First-principles data

Task: estimate the HSE06 result for the complex formed by As replacing N and a missing Ga atom in wurtzite gallium mononitride (charge -2, spin 1/2, about Cs symmetry, nucleus: Ga with 4 N at 1.87 to 1.97 Å, 3.38 Å from the atom with the most spin, mean of 2 alike) (remark: the isotropic part lacks core polarization).
Answer: ⁶⁹Ga A-tensor eigenvalue of least magnitude -19.5 MHz, intermediate-magnitude principal value of the ⁶⁹Ga hyperfine tensor -19.9 MHz and largest-magnitude principal value of the ⁶⁹Ga hyperfine tensor -20.3 MHz

Q: What does HSE06 give for C on O's site next to a vacancy of O in β-Ga2O3 in C2/m (charge +1, spin 1/2, on the O site with 3 Ga at a mean 1.91 Å and the O site with 4 Ga at a mean 2.01 Å, about Cs symmetry, nucleus: Ga with 3 O at 1.87 to 1.89 Å and 1 C at 1.94 Å, 1.94 Å from the atom with the most spin) (remark: this charge is never the stable one; the isotropic part lacks core polarization)?
A: The ⁶⁹Ga A-tensor eigenvalue of least magnitude is -93.4 MHz, the intermediate-magnitude principal value of the ⁶⁹Ga hyperfine tensor is -125 MHz and the largest-magnitude principal value of the ⁶⁹Ga hyperfine tensor is -128 MHz.

Q: What does HSE06 give for Fe on Ga's site in InGaZnO4 in P2/m (Ga and Zn ordered in rows, charge +1, spin 2, about Cs symmetry, nucleus: Ga with 4 O at 1.87 to 1.91 Å, 3.1 Å from the atom with the most spin) (remark: the isotropic part lacks core polarization)?
A: The ⁶⁹Ga A-tensor eigenvalue of least magnitude is 6.80 MHz, the intermediate-magnitude principal value of the ⁶⁹Ga hyperfine tensor is 6.93 MHz and the largest-magnitude principal value of the ⁶⁹Ga hyperfine tensor is 9.72 MHz.

Task: estimate the HSE06 result for the complex formed by N replacing As and a missing As atom in cubic gallium monoarsenide (charge 0, spin 1/2, about C1 symmetry, nucleus: Ga with 1 N at 2.04 Å and 3 As at 2.49 to 2.50 Å, 3.41 Å from the atom with the most spin) (remark: this charge is never the stable one; the isotropic part lacks core polarization).
Answer: ⁶⁹Ga A-tensor eigenvalue of least magnitude 84.2 MHz, intermediate-magnitude principal value of the ⁶⁹Ga hyperfine tensor 85.5 MHz and largest-magnitude principal value of the ⁶⁹Ga hyperfine tensor 98.3 MHz

Q: What does HSE06 give for a vacancy of P in zinc-blende GaP in F-43m (charge 0, spin 1/2, about Cs symmetry, nucleus: Ga with 3 P at 2.38 to 2.48 Å, 3.64 Å from the atom with the most spin) (remark: this charge is never the stable one; the isotropic part lacks core polarization)?
A: The ⁶⁹Ga A-tensor eigenvalue of least magnitude is 756 MHz, the intermediate-magnitude principal value of the ⁶⁹Ga hyperfine tensor is 761 MHz and the largest-magnitude principal value of the ⁶⁹Ga hyperfine tensor is 832 MHz.